DFT results

compound & space group & system & method & remark & energy of substitution [eV] \\
\hline
orthorhombic Ga4 Ni1 Sr2 Zn3 & C222, No. 21 & lead substituting for gallium (site 1 of 3), 1 out of 12 & DFT-PBEsol & - & 0.52 \\
Sb4SeTe5 & R3m & Sn substituting for Sb (site 2 of 4), 1 in 16 & MACE-MPA-0+D3(BJ) (machine-learned potential) & - & -0.44 \\
tetragonal Sb2 Sr1 Zn1 & P4/nmm, No. 129 & potassium substituting for strontium, 1 out of 8 & DFT-PBEsol & - & 1.53 \\
RuAl2 & Fddd & Au substituting for Al, 1 in 16 & DFT-r2SCAN & - & 2.31 \\
rhombohedral Ba1 Mo1 O3 & R-3m, No. 166 & cerium substituting for barium, 1 out of 7 & DFT-PBEsol & - & 0.88 \\
anti-Th3P4-type Gd4Sb3 & - & strontium substituting for gadolinium, 1 out of 16 & DFT-HSE06 & - & 0.39 \\
monoclinic Ag2 Hg1 S1 Se3 Si1 & Cm, No. 8 & bromine substituting for sulfur, 1 out of 4 & DFT (LDA) & - & 0.43 \\
tetragonal Ga3 S4 & I41/amd, No. 141 & cadmium substituting for gallium (4-fold site), 1 out of 12 & DFT-r2SCAN & - & -0.70 \\
tetragonal Cs2 H2 Pd1 & I4/mmm, No. 139 & barium substituting for cesium, 1 out of 10 & DFT-PBEsol & - & -0.56 \\
BeHg5Te6 & Cm & Ga substituting for Hg (site 1 of 3), 1 in 15 & DFT-HSE06 & - & 0.45 \\
rhombohedral In1 Sc1 Se2 & R3m, No. 160 & phosphorus substituting for selenium (site 2 of 2), 1 out of 14 & DFT-PBEsol & - & 1.39 \\
Sc2PAs & R-3m & Se substituting for P, 1 in 13 & DFT-PBEsol & doubtful & -0.92 \\
double perovskite Ba2ScSbO6 & - & germanium substituting for antimony, 1 out of 4 & DFT-r2SCAN & - & 1.97 \\
cubic Ag1 Cu4 Gd1 & F-43m, No. 216 & gold substituting for copper, 1 out of 16 & optPBE-vdW & doubtful: it includes the strain energy of another functional's geometry & -0.53 \\
trigonal Hf1 K3 O9 Ta2 & P-3m1, No. 164 & tungsten substituting for tantalum, 1 out of 6 & optB88-vdW & doubtful: it includes the strain energy of another functional's geometry & 0.66 \\
monoclinic As3 Ga1 In2 & Pm, No. 6 & sulfur substituting for arsenic (site 3 of 6), 1 out of 12 & OFR2 & doubtful: it includes the strain energy of another functional's geometry & -0.11 \\
tetragonal Cu1 K1 O1 & I4/mmm, No. 139 & thallium substituting for potassium, 1 out of 12 & vdW-DF-cx & doubtful: it includes the strain energy of another functional's geometry & 1.56 \\
monoclinic Mg1 Sn5 Te6 & C2/m, No. 12 & bismuth substituting for tin (site 2 of 3), 1 out of 15 & DFT-HSE06 & doubtful: it includes the strain energy of another functional's geometry & 0.75 \\
hexagonal Al3 Ga2 Sn1 Sr5 & P-6m2, No. 187 & lead substituting for gallium, 1 out of 6 & DFT-HSE06 & doubtful: it includes the strain energy of another functional's geometry & -0.05 \\
In3AlPAs3 & Pm & Cd substituting for Al, 1 in 4 & DFT-PBEsol & - & 1.17 \\
BaSiO3 & P212121 & Se substituting for O (site 2 of 3), 1 in 24 & DFT-r2SCAN & - & 3.64 \\
tetragonal Cu1 Ge1 Zr1 & I4/mmm, No. 139 & silicon substituting for germanium, 1 out of 10 & DFT-r2SCAN & - & -0.17 \\
cubic KTaO3 & - & selenium substituting for oxygen, 1 out of 24 & DFT-PBEsol & - & 5.88 \\
hexagonal Ir1 Mn2 N1 & P-6m2, No. 187 & cobalt substituting for manganese, 1 out of 18 & r²SCAN+rVV10 & doubtful: it includes the strain energy of another functional's geometry & 0.75 \\
monoclinic Ba2 Bi1 Nb1 O6 & C2/m, No. 12 & antimony substituting for bismuth, 1 out of 4 & DFT-r2SCAN & - & -0.17 \\
W3MoSe6Te2 & Cm & Cl substituting for Te, 1 in 4 & DFT (LDA) & doubtful: it includes the strain energy of another functional's geometry & -0.38 \\
δ′-NbN & - & rhodium substituting for niobium, 1 out of 18 & GAM & doubtful: it includes the strain energy of another functional's geometry & 3.07 \\
skippenite (Bi2Se2Te) & R-3m & Si substituting for Te, 1 in 7 & r²SCAN+D3(BJ) & - & 3.20 \\
chalcopyrite AgAlTe2 & - & lithium substituting for aluminum, 1 out of 8 & WC & doubtful: it includes the strain energy of another functional's geometry & 0.77 \\
rock-salt ScN & - & molybdenum substituting for scandium, 1 out of 16 & r²SCAN+rVV10 & - & 3.54 \\
monoclinic Ca2 Cu4 Ge4 Y1 & C2/m, No. 12 & strontium substituting for calcium, 1 out of 6 & DFT-r2SCAN & - & 0.57 \\
La2Y2Lu2O9 & P-3m1 & Hf substituting for Y, 1 in 6 & SCAN+rVV10 & doubtful: it includes the strain energy of another functional's geometry & 1.73 \\